DFT results

When Ag2RhY (space group I4/mmm) is calculated with r2SCAN, the E_form is -0.4 eV per atom.